| formula | case | functional | remark | Ga 2p BE shift vs. mean Ga BE of the defect-free film [eV] |
|---|---|---|---|---|
| amorphous In-Ga oxide (In:Ga = 1:1) | Ga atom (with a share of the trapped electrons; neighbours O at 1.83, 1.85 and 1.94 Å; nearest metal In at 2.57 Å; 1.59 Å from the defect) at an O vacancy (charge 0; the missing O was bonded to 1 In and 2 Ga; nearest metals In at 1.3 Å, Ga at 1.6 Å, In at 3.5 Å, Ga at 3.5 Å and Ga at 3.5 Å) | r2SCAN ΔSCF | not checked against measurements; a learned potential made the glass; includes a lasting rearrangement of the glass | -0.31 |